Computed values

Formula	Space group	System	Functional	Remark	Theoretical band gap [eV]
In2Se(11-20)	P-3m1	8.1 Å film	HSE06	doubtful	0.40
Zr4I8Br3Cl	Cm	-	HSE06+D3	-	1.02